Calculated properties

TaWMoCo$_{5}$ in Amm2 was studied in GGA-PBEsol, where its volume equals 12.2 Å^3/atom.